DFT results

| Formula | Space group | System | Method | Calculated minimum vertical band gap [eV] |
|---|---|---|---|---|
| orthorhombic BeN2Si | Pna21, no. 33 | -1.6% biaxial strain parallel to (001) | HSE06 | 6.563 |
| ordered In0.25Al0.75N | P3m1, no. 156 | - | HSEsol | 2.534 |